| crystal | symmetry | system | theory | valence band maximum below the vacuum level [eV] | lab value |
|---|---|---|---|---|---|
| Li2SrBr4 | Cmc21 | (010) surface | DFT (r2SCAN) | 7.4 | - |
| sodium thiocarbonate (Na2CS3) | C2/c, no. 15 | (1 0 0) slab | r2SCAN+rVV10 | 4.7 | - |
| Hf3N4 | Pnma | (100) surface | DFT (r2SCAN) | 6.0 | - |
| BAs | R-3m | (01-12) surface | r2SCAN+rVV10 | 5.2 | - |
| PdTeO3(0 0 1) surface | P21/m, no. 11 | - | r2SCAN+rVV10 | 4.6 | - |
| MgSi4C4O(11-20) surface | R3m, no. 160 | - | r2SCAN+rVV10 | 4.8 | - |
| Mn(SCN)2 | C2/m | (001) surface | r2SCAN+rVV10 | 5.8 | - |
| copper indium ditelluride (CuInTe2) | P212121, no. 19 | (1 0 0) slab | r2SCAN+rVV10 | 5.1 | - |
| SnS | Ama2 | (010) surface | r2SCAN+rVV10 | 4.4 | SnS (Pnma): ionisation energy = 4.71 eV (single crystal, 300 K, XPS) |
| Fr2SrF4(1 1 0) surface | Pbam, no. 55 | - | r2SCAN+rVV10 | 5.6 | - |
| ScHBr2(0001) surface | P63/mmc, no. 194 | - | DFT (r2SCAN) | 6.6 | - |
| Bi2O2S | Pnnm | (010) surface | r2SCAN+rVV10 | 5.7 | - |
| SrCa5Cd2O8(1 0 1) surface | Cmmm, no. 65 | - | DFT (r2SCAN) | 4.0 | - |
| zinc metagermanate (ZnGeO3) | C2/c, no. 15 | (0 1 0) slab | DFT (r2SCAN) | 7.5 | - |
| SrMo2O4(AsO4)2(0 1 0) surface | P21/c, no. 14 | - | DFT (r2SCAN) | 8.0 | - |
| Ca3Ga3SbSi2O14(10-10) surface | P321, no. 150 | - | DFT (r2SCAN) | 6.7 | - |
| YAgZrF8 | C2/c | (110) surface | DFT (r2SCAN) | 7.4 | - |
| RbTl2BiSe3(1 0 0) surface | P213, no. 198 | - | r2SCAN+rVV10 | 4.6 | - |
| Ge2MoO6(1 1 0) surface | P42/mnm, no. 136 | - | r2SCAN+U | 6.2 | - |
| Rb2MgZn2Si2H10 | C2/c | (111) surface | DFT (r2SCAN) | 3.9 | - |
| Be2NiMnAl2O8 | P21/c | (112) surface | r2SCAN+U | 6.6 | - |
| ZnTeO4(1 1 -1) surface | P21/c, no. 14 | - | DFT (r2SCAN) | 7.7 | - |
| potassium metasilicate (K2SiO3) | Cmce, no. 64 | (0 1 0) slab | DFT (r2SCAN) | 3.9 | - |
| Li3La2As3(11-21) surface | P63/mcm, no. 193 | - | r2SCAN+rVV10 | 3.3 | - |
| MgZnO2(0 1 2) surface | Pmmn, no. 59 | - | DFT (r2SCAN) | 5.2 | - |
| Mg2NiN2(10-11) surface | R-3m, no. 166 | - | r2SCAN+rVV10 | 4.6 | - |
| TaReO6 | P21 | (001) surface | DFT (r2SCAN) | 7.7 | - |
| V2Se9(0 1 0) surface | C2/c, no. 15 | - | r2SCAN+rVV10 | 5.2 | - |
| La3BiO6(1 1 1) surface | Ia-3, no. 206 | - | DFT (r2SCAN) | 4.7 | - |
| SrSnSe2(0001) surface | R-3m, no. 166 | - | r2SCAN+rVV10 | 4.8 | - |
| Ag2HgSI2(3 1 0) surface | Cmc21, no. 36 | - | r2SCAN+rVV10 | 6.1 | - |
| Ba2HgSe2(0 0 1) surface | P4/nmm, no. 129 | - | r2SCAN+rVV10 | 5.0 | - |